Calculated properties

crystal & symmetry & method & remark & ACFDT-RPA formation energy [eV/atom] \\
\hline
CoCuGa3 & P3m1 & the RPA on formation and cohesion (on r2SCAN's orbitals) & from ferromagnetic hcp Co & -0.23 \\
D019 Fe3Sn & P63/mmc & the RPA on formation and cohesion (on r2SCAN's orbitals) & from white Sn & 0.00 \\